At the HSE06 hybrid DFT level, Sn2Pb3Se2Te3 (R3m) shows a calculated electronic band gap of 0.59 eV.
According to HSE12, Cu3Sn2Pb (R32) has a calculated electronic band gap of 0.00 eV.
At the r2SCAN meta-GGA level, SrHg2Al2 (Fmmm) shows a calculated electronic band gap of 0.00 eV.
At the v2-sregTM level, Na₂CuAsSe₄ (I4̄2m, No. 121) (with the lattice vectors of Na₂CuAsS₄) shows a calculated electronic band gap of 0.52 eV.
According to HSE06+D3(BJ), TiW₂MoS₂Se₆ (Pmm2, No. 25) has a calculated electronic band gap of 0.00 eV.
According to HSE06 hybrid DFT, BeHgS₂ (Cm, No. 8) has a calculated electronic band gap of 2.08 eV.
According to HSE06 hybrid DFT, LaCuPdAu (Pmmm, No. 47) has a calculated electronic band gap of 0.00 eV.
At the HSE06 hybrid DFT level, barium antimonate (P4/mmm, No. 123) (+2% biaxial strain parallel to (001)) (remark: doubtful) shows a calculated electronic band gap of 0.31 eV.